Relaxed structures from a DFT study of these cases:
- solid La(C13H28N3)3 (C13H28N3 has SMILES CC(C)N=C([N-]C(C)C)N(C(C)C)C(C)C); molecular crystal, hypothetical packing copied from the Ce analogue
- gaseous La(C13H28N3)3 (C13H28N3 has SMILES CC(C)N=C([N-]C(C)C)N(C(C)C)C(C)C); hypothetical packing copied from the Ce analogue

They can include metastable forms, forms that only their symmetry keeps from distorting, and reference structures, such as a clean host or a free molecule. Many lattices were held, and may come from another functional.

The crystal (La(C13H28N3)3), relaxed in rev-vdW-DF2 with the lattice free:
{"group": "P2_1/c", "cell": {"a": 13.304, "b": 19.58, "c": 18.733, "beta": 111.4}, "sites": [["C", "4e", 0.0016, 0.7249, 0.1945], ["C", "4e", 0.0018, 0.051, 0.5885], ["C", "4e", 0.0249, 0.0562, 0.2334], ["C", "4e", 0.0313, 0.0077, 0.1709], ["C", "4e", 0.0391, 0.5351, 0.4081], ["C", "4e", 0.0685, 0.6112, 0.7103], ["C", "4e", 0.0826, 0.7297, 0.7556], ["C", "4e", 0.1027, 0.7417, 0.3358], ["C", "4e", 0.1097, 0.1475, 0.5633], ["C", "4e", 0.1152, 0.0756, 0.5968], ["C", "4e", 0.1541, 0.1669, 0.0038], ["C", "4e", 0.1571, 0.6755, 0.5774], ["C", "4e", 0.1574, 0.6058, 0.6153], ["C", "4e", 0.1823, 0.6314, 0.1221], ["C", "4e", 0.2414, 0.5582, 0.6038], ["C", "4e", 0.2463, 0.0228, 0.7126], ["C", "4e", 0.262, 0.1499, 0.434], ["C", "4e", 0.2625, 0.5933, 0.8363], ["C", "4e", 0.264, 0.1815, 0.2301], ["C", "4e", 0.2694, 0.166, 0.0034], ["C", "4e", 0.2718, 0.6032, 0.758], ["C", "4e", 0.2775, 0.5981, 0.1865], ["C", "4e", 0.3118, 0.2191, 0.8992], ["C", "4e", 0.3124, 0.5332, 0.0459], ["C", "4e", 0.3281, 0.1015, 0.044], ["C", "4e", 0.3371, 0.2337, 0.286], ["C", "4e", 0.3378, 0.557, 0.4], ["C", "4e", 0.3418, 0.0029, 0.6234], ["C", "4e", 0.3528, 0.6598, 0.7607], ["C", "4e", 0.3643, 0.5138, 0.3411], ["C", "4e", 0.3787, 0.173, 0.4754], ["C", "4e", 0.3804, 0.6408, 0.2032], ["C", "4e", 0.3855, 0.2175, 0.7429], ["C", "4e", 0.4139, 0.7272, 0.5399], ["C", "4e", 0.4461, 0.0423, 0.8813], ["C", "4e", 0.4567, 0.1194, 0.4658], ["C", "4e", 0.4571, 0.7362, 0.4202], ["C", "4e", 0.4649, 0.0072, 0.6655], ["C", "4e", 0.4972, 0.2202, 0.9941], ["H", "4e", 0.005, 0.5011, 0.1117], ["H", "4e", 0.0106, 0.5856, 0.4189], ["H", "4e", 0.0119, 0.2445, 0.3634], ["H", "4e", 0.0263, 0.74, 0.3465], ["H", "4e", 0.03, 0.6718, 0.1978], ["H", "4e", 0.0338, 0.5852, 0.8801], ["H", "4e", 0.0393, 0.5002, 0.4544], ["H", "4e", 0.0471, 0.1086, 0.2237], ["H", "4e", 0.052, 0.5504, 0.9723], ["H", "4e", 0.0578, 0.1486, 0.502], ["H", "4e", 0.0583, 0.5568, 0.2668], ["H", "4e", 0.0756, 0.1836, 0.5938], ["H", "4e", 0.0771, 0.2245, 0.298], ["H", "4e", 0.0774, 0.5828, 0.5849], ["H", "4e", 0.0795, 0.0396, 0.2908], ["H", "4e", 0.0929, 0.7083, 0.5824], ["H", "4e", 0.1069, 0.1245, 0.9684], ["H", "4e", 0.1082, 0.6011, 0.1104], ["H", "4e", 0.1129, 0.2151, 0.9799], ["H", "4e", 0.1164, 0.0065, 0.1748], ["H", "4e", 0.1231, 0.5407, 0.4112], ["H", "4e", 0.135, 0.6893, 0.3415], ["H", "4e", 0.1422, 0.6691, 0.5158], ["H", "4e", 0.146, 0.0401, 0.5635], ["H", "4e", 0.1542, 0.1612, 0.0624], ["H", "4e", 0.1597, 0.7298, 0.7456], ["H", "4e", 0.16, 0.7265, 0.8811], ["H", "4e", 0.1679, 0.6829, 0.1398], ["H", "4e", 0.1906, 0.1659, 0.5694], ["H", "4e", 0.1953, 0.2076, 0.1864], ["H", "4e", 0.1972, 0.6365, 0.0683], ["H", "4e", 0.2039, 0.1877, 0.4393], ["H", "4e", 0.2054, 0.5521, 0.835], ["H", "4e", 0.2237, 0.5528, 0.542], ["H", "4e", 0.2251, 0.5314, 0.0127], ["H", "4e", 0.2311, 0.1439, 0.2595], ["H", "4e", 0.2346, 0.7024, 0.604], ["H", "4e", 0.2356, 0.64, 0.8568], ["H", "4e", 0.2395, 0.5067, 0.6271], ["H", "4e", 0.2443, 0.1412, 0.3726], ["H", "4e", 0.2486, 0.1016, 0.4594], ["H", "4e", 0.2565, 0.5998, 0.2382], ["H", "4e", 0.2795, 0.5977, 0.3717], ["H", "4e", 0.2856, 0.0558, 0.0133], ["H", "4e", 0.3012, 0.5246, 0.4322], ["H", "4e", 0.3056, 0.5546, 0.7458], ["H", "4e", 0.3091, 0.1535, 0.2003], ["H", "4e", 0.313, 0.2113, 0.0356], ["H", "4e", 0.3134, 0.0562, 0.6118], ["H", "4e", 0.3212, 0.1879, 0.6996], ["H", "4e", 0.3243, 0.5781, 0.6298], ["H", "4e", 0.3252, 0.7093, 0.7747], ["H", "4e", 0.3303, 0.0987, 0.1034], ["H", "4e", 0.3379, 0.587, 0.0523], ["H", "4e", 0.3423, 0.579, 0.8782], ["H", "4e", 0.3477, 0.691, 0.5115], ["H", "4e", 0.3539, 0.5082, 0.0117], ["H", "4e", 0.3636, 0.6651, 0.7056], ["H", "4e", 0.3651, 0.6931, 0.2184], ["H", "4e", 0.3791, 0.721, 0.0319], ["H", "4e", 0.3882, 0.7022, 0.3914], ["H", "4e", 0.3917, 0.1756, 0.5376], ["H", "4e", 0.4025, 0.5468, 0.3105], ["H", "4e", 0.4041, 0.2062, 0.3299], ["H", "4e", 0.4045, 0.6449, 0.153], ["H", "4e", 0.4108, 0.0776, 0.9117], ["H", "4e", 0.4108, 0.5805, 0.4417], ["H", "4e", 0.4118, 0.0995, 0.0461], ["H", "4e", 0.427, 0.711, 0.9094], ["H", "4e", 0.4314, 0.2459, 0.7139], ["H", "4e", 0.4325, 0.6484, 0.8046], ["H", "4e", 0.4407, 0.1807, 0.7828], ["H", "4e", 0.4434, 0.0695, 0.4881], ["H", "4e", 0.4444, 0.1131, 0.4047], ["H", "4e", 0.4459, 0.7159, 0.6017], ["H", "4e", 0.4493, 0.6202, 0.2514], ["H", "4e", 0.4586, 0.6337, 0.0032], ["H", "4e", 0.4672, 0.0723, 0.8388], ["H", "4e", 0.4726, 0.1661, 0.9873], ["H", "4e", 0.4789, 0.5207, 0.5769], ["H", "4e", 0.483, 0.2289, 0.107], ["H", "4e", 0.4841, 0.0347, 0.7202], ["H", "4e", 0.4967, 0.0434, 0.3222], ["H", "4e", 0.4985, 0.5354, 0.8699], ["La", "4e", 0.1559, 0.1206, 0.7944], ["N", "4e", 0.0034, 0.0603, 0.8166], ["N", "4e", 0.0395, 0.6604, 0.7488], ["N", "4e", 0.1663, 0.6136, 0.6961], ["N", "4e", 0.1855, 0.0766, 0.6775], ["N", "4e", 0.2641, 0.1689, 0.9244], ["N", "4e", 0.2656, 0.0173, 0.788], ["N", "4e", 0.2762, 0.2277, 0.8232], ["N", "4e", 0.2872, 0.5244, 0.173], ["N", "4e", 0.3985, 0.2412, 0.4502]]}

A free molecule (39 C, 84 H, 1 La and 9 N atoms), relaxed in rev-vdW-DF2:
133
pbc="F F F"
H -2.836 -3.772 -0.407
H -3.735 -4.594 -1.708
H -2.924 -3.038 -2.023
H -1.761 -4.277 -4.03
H -2.545 -5.805 -3.555
H -0.774 -5.724 -3.699
H 1.357 -5.238 -3.442
H 2.79 -5.171 -2.381
H 1.96 -3.667 -2.856
H 0.117 -6.38 -0.004
H 1.717 -6.717 -0.703
H 0.266 -6.889 -1.709
H 3.193 4.757 -2.824
H 3.929 4.074 -4.293
H 4.92 4.319 -2.845
H 5.581 1.763 -3.043
H 4.518 1.621 -4.462
H 4.271 0.552 -3.057
H 4.164 5.094 -0.696
H 4.419 4.688 1.017
H 2.805 4.485 0.287
H 6.022 1.739 -0.717
H 6.292 3.112 0.382
H 6.09 3.402 -1.354
H -1.681 3.86 2.475
H -3.15 4.869 2.427
H -2.868 3.636 1.171
H -5.272 2.754 1.807
H -5.385 3.952 3.119
H -5.579 2.222 3.48
H -5.255 0.053 3.768
H -4.323 -1.263 4.53
H -4.134 -0.928 2.79
H -2.469 1.799 5.737
H -3.321 0.315 6.225
H -4.245 1.683 5.577
H 0.747 0.068 -3.35
H 0.888 -0.977 -4.798
H 1.687 -1.443 -3.272
H -2.63 -1.675 -3.67
H -1.611 -1.144 -5.035
H -1.838 -0.081 -3.621
H 1.898 -3.837 1.537
H 0.923 -4.27 2.968
H 1.286 -2.56 2.617
H -1.222 -1.974 2.64
H -1.533 -3.679 3.085
H -2.355 -2.955 1.675
H 0.334 3.978 0.219
H -1.136 3.243 -0.471
H -0.609 4.864 -1.014
H 0.389 2.642 -3.91
H -0.541 4.098 -3.45
H -1.106 2.48 -2.956
H 4.005 0.608 2.116
H 4.845 -0.919 1.72
H 3.098 -0.923 2.078
H 2.588 -2.063 -0.209
H 4.359 -2.122 -0.466
H 3.301 -1.361 -1.686
H 1.525 2.765 3.974
H 0.516 3.244 2.58
H 1.716 1.94 2.395
H -0.142 -0.569 4.557
H 1.085 0.573 5.173
H 1.356 -0.287 3.636
H -4.893 -0.773 -0.621
H -3.171 -0.775 -1.095
H -3.643 -1.312 0.536
H -4.003 2.889 -0.501
H -5.103 1.677 -1.211
H -3.39 1.731 -1.706
H -1.618 -5.717 -1.322
H 1.444 -4.311 -0.517
H 2.577 2.361 -3.207
H 3.996 2.331 0.627
H -3.347 3.177 4.16
H -2.207 -0.089 4.105
H -0.371 -2.789 -3.592
H -0.488 -4.406 0.906
H 1.471 3.851 -1.978
H 4.429 0.387 -0.367
H -0.813 1.838 4.145
H -4.405 0.988 1.106
N -0.357 -4.076 -1.502
N 3.362 2.395 -1.318
N -2.939 1.501 3.008
N -0.614 -1.683 -1.814
N -0.079 -2.441 0.258
N 1.005 1.877 -1.369
N 2.35 0.608 -0.045
N -0.73 0.841 2.288
N -2.338 1.06 0.698
C -2.841 -3.992 -1.485
C -1.665 -5.163 -3.383
C 1.803 -4.72 -2.579
C 0.728 -6.282 -0.914
C 3.921 4.02 -3.193
C 4.546 1.574 -3.361
C 3.886 4.389 0.1
C 5.743 2.783 -0.514
C -2.756 3.859 2.241
C -5.024 2.943 2.862
C -4.281 -0.46 3.775
C -3.3 1.124 5.479
C 0.785 -0.978 -3.7
C -1.712 -1.13 -3.938
C 1.041 -3.533 2.158
C -1.409 -2.984 2.237
C -0.255 3.866 -0.705
C -0.209 3.105 -3.108
C 3.907 -0.355 1.59
C 3.455 -1.506 -0.605
C 0.984 2.388 3.09
C 0.59 0.199 4.262
C -3.868 -0.585 -0.26
C -4.076 1.848 -0.85
C -1.593 -4.771 -1.898
C 0.907 -4.821 -1.333
C 3.559 2.594 -2.765
C 4.239 2.934 -0.263
C -3.51 2.854 3.113
C -3.131 0.512 4.087
C -0.478 -1.739 -3.265
C -0.244 -3.412 1.33
C 0.59 3.206 -1.805
C 3.587 -0.151 0.107
C -0.072 1.343 3.486
C -3.712 0.853 0.256
C -0.364 -2.736 -1.025
C 2.244 1.63 -0.912
C -2.007 1.149 1.994
La -0.112 0.061 -0.025
